compound	space group	case	functional	remark	result
Fe3Al2	Fdd2	(100) surface, 8.6 Å film	r2SCAN meta-GGA	doubtful: the cells may differ in a second way, such as a distortion that only some of them made, so their differences needn't come from the stated change	work function φ 4.67 eV
Pb$_{3}$SnSe$_{2}$Te$_{2}$	R3m	antimony replacing tellurium (next to 6 Pb), substitution level 1/8	MS1	doubtful: it includes the strain energy of another functional's geometry	substitution energy 1.15 eV